{"compound": "Sn3C2Ge", "space_group": "P3m1", "system": "N substituting for C (site 2 of 2), 12.5% N", "method": "DFT-PBE", "density of states within about 0.4 eV of the Fermi level [states/eV per atom]": 0.225}